C6H9N3O2 (space group P21) | rVV10 | calculated minimum direct band gap: 4.291 eV